DFT results

Au-Cu compound AuCu5 (Pmmn), uniaxially strained by -1.5% along [001] | DFT-PBEsol | density of states within about 0.4 eV of the Fermi level: 0.305 states/eV per atom | energy relative to the unstrained cell: 1.688 meV/atom | uniaxial stress, positive in tension: -2.912 GPa
As1 Ca4 La4 Sb3 (Amm2) | hybrid DFT (HSE06) | density of states within about 0.4 eV of the Fermi level: 0.497 states/eV per atom
Pt-Ni compound Pt5Ni (P4/mmm), ↑↓↑↓ spin stacking of (110) planes | HISS | density of states within about 0.4 eV of the Fermi level: 0.624 states/eV per atom | largest spin moment on one atom: 1.431 μB
ruthenium palladium iridium silicide (RuPd3Ir2Si3) (Ima2) | HSE12s+SOC | density of states within about 0.4 eV of the Fermi level: 0.474 states/eV per atom
Ni-Pt-Au-Cu compound Ni3PtAu2Cu9 (Cm) | HISS | density of states within about 0.4 eV of the Fermi level: 0.227 states/eV per atom | spin polarisation near the Fermi level: -3.13 % | largest spin moment on one atom: 0.979 μB
Rh-Sn-Pb compound Rh6SnPb (C2/m), ordered, space group C2/m | DFT (r2SCAN) | density of states within about 0.4 eV of the Fermi level: 1.062 states/eV per atom | energy relative to the Cmmm order: -2.227 meV/atom
1T-vanadium ditelluride, non-spin-polarized | DFT-PBEsol | density of states within about 0.4 eV of the Fermi level: 0.824 states/eV per atom
Mn-Fe-Co-Ni compound Mn2FeCo4Ni5 (Pmm2), (001) in-plane biaxial strain of +1.5% | DFT-PBEsol | density of states within about 0.4 eV of the Fermi level: 1.249 states/eV per atom | spin polarisation near the Fermi level: 3.24 % | largest spin moment on one atom: 2.808 μB | energy relative to the unstrained cell: 3.669 meV/atom | mean in-plane stress, positive in tension: 3.595 GPa